Computed values

According to HSE06, Co3(PO4)2·8H2O in C2/m has a calculated least direct gap of 4.63 eV. According to r²SCAN, Sr₄Au₃Bi in No. 139 has a mean Bader basin volume (Sr) of 20.1 Å³, a mean Bader basin volume (Au) of 37.3 Å³ and a mean Bader basin volume (Bi) of 45.1 Å³. According to r2SCAN+U, Sr3La2CoFe4O15 in R-3m has a states at the Fermi level of 0.096 per eV per atom. According to r²SCAN, Mg₂ScTa₃N₆ in No. 12 has a states at the Fermi level of 0.30 per eV per atom. According to r²SCAN, CaLaCu₂ in No. 194 has an absorption of a small sphere in water (400 to 700 nm) of 26 μm²/μm³ and an absorption of a small sphere in water (700 to 1350 nm) of 6.2 μm²/μm³. At the r²SCAN level, Zr₆TaRh₅ in No. 71 shows a states at Fermi level with spin-orbit coupling of 0.76 per eV per atom and a cohesive energy with spin-orbit coupling of 6.26 eV/atom. According to r2SCAN+U shifted to the HSE06 gap, Sr₅Cr₃O₁₂Cl in No. 173 has a refractive index at long wavelengths of 1.90, an electronic permittivity of 3.62, a refractive index at 589 nm of 1.98, a birefringence at long wavelengths of 0.008, a birefringence at 589 nm of 0.012 and an onset of direct absorption at 1 per μm of 2.31 eV. At the r²SCAN level, ScHfRuRh in F-43m shows a mean Bader charge (Sc) of 1.57 e, a mean Bader charge (Hf) of 1.57 e, a mean Bader charge (Ru) of -1.54 e and a mean Bader charge (Rh) of -1.60 e.